Calculated properties

According to PET-MAD-S 1.6 (machine-learned potential), Pb2SrS3 in #71 (in the Ba2SrS3 lattice) (remark: without LO-TO splitting) has a highest-frequency Γ mode without LO–TO splitting of 180 cm^-1.